r2SCAN+rVV10 gives Ba3NBr3 [C2/m, no. 12] an electron density-of-states effective mass of 0.40 m0, an effective density of states for electrons at T = 300 K of 6.3e+18 cm^-3, an energy of the next conduction band above the lowest one of 0.91 eV, a hole effective mass of 6.7 m0, a DOS effective mass m*_DOS (holes) of 5.5 m0 and an effective density of states at the valence band edge at 300 K of 3.3e+20 cm^-3.
r2SCAN+rVV10 gives NpSeBr [Pmmn] a volume per atom of 32.6 A^3/atom.
r²SCAN predicts that La4AuGa [P2_1/m, no. 11] has a magnetisation μ_0M of 0.042 T and a spin polarisation at the Fermi level of 4 %.
r2SCAN shifted to the HSE06 gap gives CuScGeSe3 [Cmcm, no. 63] a n (E ∥ a, λ = 589 nm) of 4.84, a refractive index n_b at 589 nm of 3.54 and a c-axis refractive index at 589 nm of 4.35.